{"formula": "SrCuTeF", "sg": "P4/nmm", "xc": "HSE06", "calculated band gap [eV]": 2.54}
{"formula": "SiAs4Se8", "sg": "No. 81", "xc": "HSE06", "calculated band gap [eV]": 1.81}
{"formula": "PbSnO4", "sg": "No. 82", "xc": "r2SCAN", "volume [Å³ per atom]": 21.2}
{"formula": "A15 Nb3Ga", "case": "(110) slab", "xc": "PBEsol", "surface energy [J/m²]": 2.30}
{"formula": "BaBe2Si2O7", "sg": "Pmn21", "xc": "HSE06", "calculated least direct gap [eV]": 7.98}
{"formula": "Ga2Al4O9", "sg": "No. 12", "xc": "r2SCAN", "density [g/cm³]": 4.48, "energy above competing phases [meV/atom]": 10, "cohesive energy [eV/atom]": 5.93}
{"formula": "CoTiO3", "sg": "R-3", "case": "(0001) surface", "xc": "r2SCAN", "surface energy [J/m²]": 0.95}
{"formula": "CaCu3Ge4O12", "sg": "No. 204", "xc": "r2SCAN+U", "bulk modulus [GPa]": 235}